| Crystal | Space group | Functional | Result |
|---|---|---|---|
| As2 Nb3 P2 Ta1 | Cm, monoclinic | r2SCAN meta-GGA | ρ 8.351 g/cm³; mean nearest-neighbour (NN) spacing 2.564 Å; unit cell dimension a 12.08 Å; b 3.392 Å; unit-cell parameter c 6.794 Å; interaxial angle β in the conventional cell 106.4 degrees |
| S5 Te3 W4 | Pm, monoclinic | r2SCAN+D3(BJ) | ρ 8.273 g/cm³; mean nearest-neighbour (NN) spacing 2.496 Å; unit cell dimension a 5.940 Å; b 3.271 Å; unit-cell parameter c 13.22 Å; interaxial angle β in the conventional cell 92.94 degrees |
| Ag2 K1 O4 Rb1 | Amm2, orthorhombic | r2SCAN meta-GGA | ρ 4.200 g/cm³; mean nearest-neighbour (NN) spacing 2.184 Å; unit cell dimension a 5.938 Å; b 4.367 Å; unit-cell parameter c 12.33 Å; average nearest-neighbor distance around Rb (CN = 6) 2.838 Å |
| Hf1 O1 | P$\bar{6}$2m, hexagonal | r2SCAN meta-GGA | ρ 12.98 g/cm³; mean nearest-neighbour (NN) spacing 2.161 Å; average nearest-neighbor distance around Hf (CN = 3) 2.200 Å |
| Hf3 N8 W1 Y3 | R$\bar{3}$m, rhombohedral | r2SCAN meta-GGA | ρ 9.283 g/cm³; mean nearest-neighbour (NN) spacing 2.208 Å; unit cell dimension a 6.433 Å; unit-cell parameter c 16.44 Å; average nearest-neighbor distance around Y (CN = 6) 2.401 Å |
| Nb3 Ru6 Ta1 | Amm2, orthorhombic | r2SCAN meta-GGA | ρ 11.31 g/cm³; mean nearest-neighbour (NN) spacing 2.622 Å; unit cell dimension a 4.494 Å; b 4.494 Å; unit-cell parameter c 15.50 Å; average nearest-neighbor distance around Ta (CN = 8) 2.688 Å |
| Pd2 V1 W3 | P4mm, tetragonal | DFT (PBEsol) | ρ 15.21 g/cm³; mean nearest-neighbour (NN) spacing 2.656 Å; average nearest-neighbor distance around V (CN = 8) 2.677 Å; average nearest-neighbor distance around W (CN = 8) 2.680 Å |
| As3 Cd2 P1 Pb1 Sn1 | P1, triclinic | r2SCAN meta-GGA | ρ 5.886 g/cm³; mean nearest-neighbour (NN) spacing 2.592 Å; unit cell dimension a 6.112 Å; b 6.146 Å; unit-cell parameter c 7.432 Å; average nearest-neighbor distance around Sn (CN = 4) 2.602 Å |